Computed values

DFT (PBEsol) predicts that RuO2 (P42/mnm) has a density of states within about 0.2 eV of the Fermi level of 0.570 states/eV per atom.
DFT (PBEsol) predicts that InGaAsSb (P3m1) has a density of states within about 0.2 eV of the Fermi level of 0.123 states/eV per atom.
DFT (r2SCAN) gives TiHfCN (P4/mmm) a density of states within about 0.2 eV of the Fermi level of 0.277 states/eV per atom and a mean Fermi velocity of 7.085 10⁵ m/s.
DFT (r2SCAN) gives Zn2PdAl (F-43m) a density of states within about 0.2 eV of the Fermi level of 0.188 states/eV per atom and a mean Fermi velocity of 13.52 10⁵ m/s.
RPBE gives Sn (Pm-3m) a density of states within about 0.2 eV of the Fermi level of 0.611 states/eV per atom and a mean Fermi velocity of 12.87 10⁵ m/s.
DFT (LDA) predicts that hexagonal Ni2Si (remark: doubtful: the average over energy may be far from the value at the Fermi level itself, and can even change the other way) has a density of states within about 0.2 eV of the Fermi level of 0.538 states/eV per atom.
DFT (PBE) predicts that Cu2MgSnS4 (P-3m1) has a density of states within about 0.2 eV of the Fermi level of 0.646 states/eV per atom.
AM05 predicts that LaGa2 (P6/mmm) ((0001) in-plane biaxial strain of +1.5%) has a density of states within about 0.2 eV of the Fermi level of 0.559 states/eV per atom, a mean Fermi velocity of 4.555 10⁵ m/s, an energy relative to the unstrained cell of 5.319 meV/atom and a mean in-plane stress, positive in tension of 2.543 GPa.